Simulation summary

* niobium disilicide [P6$_2$22, no. 180], Cu solute, chemical potentials bounded by the elemental phases or spontaneous vacancy formation, competing compounds not considered: DFT-r2SCAN (remark: this method missed its lab check) activation energy for Si-vacancy-mediated diffusion at equilibrium under Nb-rich conditions, referenced to the most stable site 2.48 eV, equilibrium E$_a$ for Si-vacancy-assisted diffusion from the ground-state site, Si-rich 3.28 eV
* IrSi [Pnma], dissolved La, rich limits set by the pure elements or spontaneous vacancies, ignoring other compounds: PBEsol on r²SCAN geometries (remark: the same calculation in r2SCAN missed its lab check; may not be converged with the cell's size; this route is in doubt) activation energy for Si-vacancy-mediated diffusion at equilibrium under Ir-rich conditions, referenced to the most stable site 1.88 eV, equilibrium E$_a$ for Si-vacancy-assisted diffusion from the ground-state site, Si-rich 4.96 eV
* TiSi2 [Fddd], dissolved Ca, rich limits set by the pure elements or spontaneous vacancies, ignoring other compounds: optB86b-vdW on r²SCAN geometries (remark: the same calculation in r2SCAN missed its lab check) activation energy for Si-vacancy-mediated diffusion at equilibrium under Ti-rich conditions, referenced to the most stable site 2.05 eV, equilibrium E$_a$ for Si-vacancy-assisted diffusion from the ground-state site, Si-rich 4.01 eV
* tantalum disilicide [P6$_2$22, no. 180], La solute, chemical potentials bounded by the elemental phases or spontaneous vacancy formation, competing compounds not considered: optB86b-vdW on r²SCAN geometries (remark: the same calculation in r2SCAN missed its lab check) activation energy for Si-vacancy-mediated diffusion at equilibrium under Ta-rich conditions, referenced to the most stable site 1.64 eV, equilibrium E$_a$ for Si-vacancy-assisted diffusion from the ground-state site, Si-rich 4.36 eV